Computed values

Task: estimate the DFT-HSE06 result for a Si-for-Zn substitution next to a Cu-for-Zn substitution in wurtzite ZnO (space group P6₃mc, no. 186) (charge +2, spin 1/2, about C1 symmetry, nucleus: Cu with 3 O at 1.88 to 1.89 Å, part of the defect and with the most spin) (remark: transition-metal guests' couplings missed their lab check; the orbital term is left out, and may be large).
Answer: axial ⁶³Cu hyperfine coupling b (A∥ = a + 2b) -284 MHz

Q: What does r²SCAN on HSE06 geometries give for a Cu interstitial defect next to a Ge-for-Si substitution in α-quartz SiO₂ (charge +2, spin 1/2, about C1 symmetry, nucleus: Cu with 4 O at 1.88 to 2.24 Å, part of the defect and with the most spin) (remark: transition-metal guests' couplings missed their lab check; the orbital term is left out, and may be large)?
A: The axial ⁶³Cu hyperfine coupling b (A∥ = a + 2b) is 260 MHz.